{"compound": "Pt4Si", "space_group": "P4/nmm", "method": "PBEsol", "ΔH_f [eV atom⁻¹]": -0.46}
{"compound": "In5Te2Se2S", "space_group": "R3m", "method": "PBEsol", "ΔH_f [eV atom⁻¹]": -0.37}
{"compound": "YScN2", "space_group": "R-3m", "method": "PET-MAD-S 1.6+D3(BJ) (machine-learned potential)", "ΔH_f [eV atom⁻¹]": -2.14}
{"compound": "RbTl2Tb3S6", "space_group": "C2/m", "method": "PBEsol", "ΔH_f [eV atom⁻¹]": -1.62}
{"compound": "Pd6TeS5", "space_group": "R32", "method": "r2SCAN", "ΔH_f [eV atom⁻¹]": -0.25}
{"compound": "Ta2MoPd", "space_group": "P4/mmm", "method": "r2SCAN+SOC", "ΔH_f [eV atom⁻¹]": -0.21}
{"compound": "Ge2Mg2SeS2Te", "space_group": "Cm", "method": "WC", "ΔH_f [eV atom⁻¹]": -0.75}
{"compound": "Zr3Au2In", "space_group": "P4/mmm", "method": "HSE06", "remark": "doubtful: it includes the strain energy of another functional's geometry", "ΔH_f [eV atom⁻¹]": -0.45}